Simulation summary

compound & method & remark & result \\
\hline
the gas-phase reaction GaH2(NH2) → GaH2 + NH2 & r2SCAN-D4//PBE0-D3(BJ) & not checked against measurements & bond dissociation enthalpy, ΔH_298 375.4 kJ mol⁻¹ \\
the gas-phase reaction Zr(MeCp)H3 → Zr(MeCp)H2 + H & r2SCAN-D4//PBE0-D3(BJ) & not checked against measurements & bond dissociation enthalpy, ΔH_298 299.1 kJ mol⁻¹ \\
the gas-phase reaction SiH3(OMe) → SiH3 + OMe & PBE0-D3(BJ) & not checked against measurements & bond dissociation enthalpy, ΔH_298 428.9 kJ mol⁻¹; ΔS of reaction at T = 298 K and p = 1 bar 154 J/(mol K) \\
the gas-phase reaction SnH3(NHMe) → SnH3 + NHMe & CCSD(T)//PBE0-D3(BJ) & not checked against measurements & bond dissociation enthalpy, ΔH_298 279.4 kJ mol⁻¹ \\